- NbN (space group Pm-3m), on the lattice of NbO: r²SCAN lowest optical phonon at the zone centre (negative if imaginary) 170.8 cm⁻¹
- LuTaC2 (space group R-3m): PBEsol resistivity times mean free path, ρλ (mean over directions) 27.03 10⁻¹⁶ Ω m², resistivity times mean free path, ρλ (in the basal plane) 29.42 10⁻¹⁶ Ω m², resistivity times mean free path, ρλ (along c) 23.26 10⁻¹⁶ Ω m², Poisson's ratio (Hill average) 0.197, longitudinal speed of sound in a polycrystal 6.043 km/s, transverse speed of sound in a polycrystal 3.712 km/s
- BaHfSb2O8 (space group C2/m), lattice parameters set to BaHfAs2O8 values: evGW@r2SCAN calculated smallest direct gap 5.309 eV
- CaLaAlGaSi2 (space group C2/m): r2SCAN+SOC (remark: doubtful: it includes the strain energy of another functional's geometry) formation energy -0.60 eV per atom
- MgLaLuSiO6 (space group R3): PBEsol (remark: doubtful: two programs disagree under PBEsol) shear modulus (Hill average) 95.19 GPa, Young's modulus (Hill average) 239.0 GPa, Poisson's ratio (Hill average) 0.255, longitudinal speed of sound in a polycrystal 6.330 km/s, transverse speed of sound in a polycrystal 3.628 km/s, elastic Debye temperature 546.0 K
- ordered Ti0.5Zr0.5Zn (space group Fm-3m): PBEsol (remark: doubtful: two programs disagree under PBEsol) phonon-limited resistivity at 300 K 33.9 μΩ cm
- Y5GaN6 (space group P2/m): MACE-MPA-0 (machine-learned potential) (remark: without LO-TO splitting) highest zone-center phonon 556 cm⁻¹
- intermetallic HfNbMo3 (space group R3m), lattice parameters set to TaNbMo3 values: OFR2 density of states within about 0.2 eV of the Fermi level 0.682 states/eV per atom